* Na2TaNbO6 (P21): r2SCAN meta-GGA net moment 0.00 μB/atom
* BaAcScHfO6 (I-4): r2SCAN meta-GGA net moment 0.00 μB/atom